[LAK on r²SCAN geometries] amorphous oxide of In and Zn in the atomic ratio 5:1, In atom (bonded to 5 O; 3.41 Å from the defect) at interstitial H (charge -1; as a hydroxyl; nearest metals Zn at 2.5 Å, In at 2.6 Å, In at 2.9 Å, In at 2.9 Å and In at 3.0 Å) (remark: such values missed their lab check, which had only other elements; a learned potential made the glass; it may ionize in a larger cell; metals trap two of the electrons, and in HSE06 such forms are almost never as stable as charge +1): C_Q(¹¹⁵In) = 216 MHz
[HSE06 on r²SCAN geometries] amorphous oxide of In and Ga in the atomic ratio 3:1, In atom (bonded to 5 O; to 4 O without the defect; 3.77 Å from the defect) at an O vacancy (charge +2; the missing O was bonded to 2 In and 2 Ga; nearest metals Ga at 2.3 Å, In at 2.3 Å, Ga at 2.4 Å, In at 2.6 Å and Ga at 3.4 Å) (remark: such values missed their lab check, which had only other elements; a learned potential made the glass; includes a lasting rearrangement of the glass): C_Q(¹¹⁵In) = -178 MHz
[DFT (r2SCAN)] non-crystalline In–Ga–Zn oxide with [In]:[Ga]:[Zn] = 2:1:3, In atom (bonded to 5 O; 3.76 Å from the defect) at interstitial H (charge -1; as H on metal; nearest metals Zn at 1.5 Å, Zn at 1.8 Å, Zn at 1.9 Å, Zn at 2.9 Å and Zn at 3.4 Å) (remark: such values missed their lab check, which had only other elements; a learned potential made the glass; usually not the lowest form at this charge; includes a lasting rearrangement of the glass; the sign means little, as η is near 1): C_Q(¹¹⁵In) = 297 MHz, quadrupole asymmetry parameter η = 1
[HSE06 on r²SCAN geometries] amorphous oxide of In and Ga in the atomic ratio 1:1, In atom (bonded to 6 O; 2.29 Å from the defect) at an O vacancy holding one H (charge -1; as H on metal; the missing O was bonded to 1 In and 2 Ga; nearest metals Ga at 2.0 Å, Ga at 2.2 Å, In at 2.3 Å, In at 2.8 Å and In at 3.5 Å) (remark: such values missed their lab check, which had only other elements; a learned potential made the glass; metals trap two of the electrons, and in HSE06 such forms are almost never as stable as charge +1; includes a lasting rearrangement of the glass): C_Q(¹¹⁵In) = -238 MHz
[DFT (r2SCAN)] non-crystalline In–Ga–Zn oxide with [In]:[Ga]:[Zn] = 2:3:1, In atom (bonded to 5 O at 2.09 to 2.23 Å), defect-free, quenched sample 7 (remark: such values missed their lab check, which had only other elements; a learned potential made the glass): C_Q(¹¹⁵In) = 274 MHz, quadrupole asymmetry parameter η = 0.72
[DFT (r2SCAN)] amorphous In-Zn oxide (In:Zn = 1:1), In atom (bonded to 6 O; 3.77 Å from the defect) at an O vacancy (charge +2; the missing O was bonded to 2 In and 2 Zn; nearest metals In at 2.1 Å, In at 2.2 Å, Zn at 2.4 Å, Zn at 2.7 Å and Zn at 3.3 Å) (remark: such values missed their lab check, which had only other elements; a learned potential made the glass): C_Q(¹¹⁵In) = 317 MHz, quadrupole asymmetry parameter η = 0.26
[DFT (r2SCAN)] amorphous In-Zn oxide (In:Zn = 2:1), In atom (bonded to 6 O; 2.87 Å from the defect) at interstitial H (charge -1; as a hydroxyl; nearest metals Zn at 2.5 Å, In at 2.5 Å, Zn at 2.5 Å, In at 2.9 Å and Zn at 3.1 Å) (remark: such values missed their lab check, which had only other elements; a learned potential made the glass; it may ionize in a larger cell; metals trap two of the electrons, and in HSE06 such forms are almost never as stable as charge +1): C_Q(¹¹⁵In) = -216 MHz, quadrupole asymmetry parameter η = 0.44
[HSE06 on r²SCAN geometries] non-crystalline In–Ga–Zn oxide with [In]:[Ga]:[Zn] = 10:1:1, In atom (bonded to 5 O; 3.55 Å from the defect) at an O vacancy holding one H (charge +1; as H on metal; the missing O was bonded to 3 In and 1 Ga; nearest metals Ga at 1.9 Å, In at 2.3 Å, In at 2.5 Å, In at 2.8 Å and In at 3.5 Å) (remark: such values missed their lab check, which had only other elements; a learned potential made the glass): C_Q(¹¹⁵In) = -373 MHz
[DFT (r2SCAN)] non-crystalline In–Ga–Zn oxide with [In]:[Ga]:[Zn] = 3:2:1, In atom (bonded to 6 O; 2.61 Å from the defect) at interstitial H (charge -1; as a hydroxyl; nearest metals In at 2.5 Å, In at 2.6 Å, Ga at 2.6 Å, In at 2.6 Å and In at 2.8 Å) (remark: such values missed their lab check, which had only other elements; a learned potential made the glass; it may ionize in a larger cell; metals trap two of the electrons, and in HSE06 such forms are almost never as stable as charge +1): C_Q(¹¹⁵In) = 290 MHz, quadrupole asymmetry parameter η = 0.31
[DFT (r2SCAN)] In₂O₃ in the amorphous state, In atom (bonded to 5 O at 2.07 to 2.24 Å), defect-free, quenched sample 7 (remark: such values missed their lab check, which had only other elements; a learned potential made the glass): C_Q(¹¹⁵In) = 191 MHz, quadrupole asymmetry parameter η = 0.30
[LAK on r²SCAN geometries] amorphous oxide of In and Zn in the atomic ratio 1:3, In atom (bonded to 6 O; 2.46 Å from the defect) at interstitial H (charge +1; as a hydroxyl; nearest metals Zn at 2.4 Å, In at 2.5 Å, Zn at 2.5 Å, In at 2.6 Å and Zn at 3.0 Å) (remark: such values missed their lab check, which had only other elements; a learned potential made the glass): C_Q(¹¹⁵In) = 222 MHz
[DFT (r2SCAN)] amorphous In-Ga-Zn oxide (In:Ga:Zn = 4:1:1), In atom (bonded to 5 O; 3.99 Å from the defect) at an O vacancy (charge 0; the missing O was bonded to 4 In; nearest metals In at 1.9 Å, In at 2.2 Å, In at 2.3 Å, In at 2.7 Å and In at 3.9 Å) (remark: such values missed their lab check, which had only other elements; a learned potential made the glass): C_Q(¹¹⁵In) = 249 MHz, quadrupole asymmetry parameter η = 0.06
[HSE06 on r²SCAN geometries] amorphous oxide of In and Ga in the atomic ratio 2:1, In atom (bonded to 5 O at 2.07 to 2.53 Å), defect-free, quenched sample 4 (remark: such values missed their lab check, which had only other elements; a learned potential made the glass): C_Q(¹¹⁵In) = 148 MHz
[DFT (r2SCAN)] non-crystalline In–Ga–Zn oxide with [In]:[Ga]:[Zn] = 3:1:2, In atom (bonded to 6 O; 3.84 Å from the defect) at an O vacancy with one H 2.8 Å away (charge -1; as H on metal; the missing O was bonded to 2 In, 1 Ga and 1 Zn; the metals nearest to the vacant site are In at 1.5 Å, In at 2.1 Å, Zn at 2.2 Å, Ga at 2.2 Å and Ga at 3.4 Å) (remark: such values missed their lab check, which had only other elements; a learned potential made the glass; metals trap two of the electrons, and in HSE06 such forms are almost never as stable as charge +1): C_Q(¹¹⁵In) = 201 MHz, quadrupole asymmetry parameter η = 0.30
[LAK on r²SCAN geometries] non-crystalline In–Ga–Zn oxide with [In]:[Ga]:[Zn] = 3:1:1, In atom (neighbours O at 2.13, 2.13, 2.16, 2.20 and 2.31 Å; H at 2.02 Å; nearest metal Ga at 3.02 Å; 2.02 Å from the defect) at an O vacancy holding one H (charge -1; as H on metal; the missing O was bonded to 4 In; nearest metals In at 2.2 Å, In at 2.3 Å, In at 2.5 Å, In at 2.6 Å and Ga at 3.5 Å) (remark: such values missed their lab check, which had only other elements; a learned potential made the glass; it may ionize in a larger cell; metals trap two of the electrons, and in HSE06 such forms are almost never as stable as charge +1): C_Q(¹¹⁵In) = 153 MHz, quadrupole asymmetry parameter η = 0.27
[LAK on r²SCAN geometries] amorphous In-Ga-Zn oxide (In:Ga:Zn = 2:1:2), In atom (with a share of the trapped electrons; neighbours O at 2.22, 2.26, 2.32 and 2.35 Å; nearest metal Zn at 2.97 Å; 1.72 Å from the defect) at an O vacancy (charge 0; the missing O was bonded to 3 In and 1 Zn; nearest metals In at 1.7 Å, Zn at 1.8 Å, In at 2.1 Å, In at 2.6 Å and Zn at 3.5 Å) (remark: such values missed their lab check, which had only other elements; a learned potential made the glass): C_Q(¹¹⁵In) = -192 MHz, quadrupole asymmetry parameter η = 0.60